Calculations on Mn2Co in Imma with r2SCAN yield a net spin moment of 1.65 Bohr magnetons per atom.
Calculations on trigonal Ti$_{4}$Co$_{2}$Pt$_{3}$ in #164 with r2SCAN yield a net spin moment of 0.41 Bohr magnetons per atom.
With r²SCAN+rVV10, we obtain for La7As5Te in Cmcm a net spin moment of 0.07 Bohr magnetons per atom.
Calculations on FeGeIrO6 in P-31c with r²SCAN+U yield a net spin moment of 0.33 Bohr magnetons per atom.
Calculations on Ca3YCo8P8 in P4/mmm with r2SCAN yield a net spin moment of 0.30 Bohr magnetons per atom.
Calculations on tetragonal RhPt$_{6}$Au in #123 with r2SCAN yield a net spin moment of 0.42 Bohr magnetons per atom.
Calculations on tetragonal Y$_{3}$Co$_{5}$B$_{2}$ in #127 with r2SCAN yield a net spin moment of 0.00 Bohr magnetons per atom.
With r²SCAN+rVV10, we obtain for tetragonal Ba$_{3}$EuBr$_{8}$ in #139 a net spin moment of 0.58 Bohr magnetons per atom.